1. 4H-SiC, Mn_Si center, 4H polytype, quasi-cubic (k) Si site, charge +1, 2 unpaired electrons, no free-carrier scattering, 1e20 defects/cm³, averaged over directions: r2SCAN + T-matrix and Boltzmann transport (remark: this method missed its lab check on dopants that give free carriers; leaves out scattering by the defect's spin or reorientation) κ_lat at room temperature with the defects modeled as pure mass disorder 288 W/mK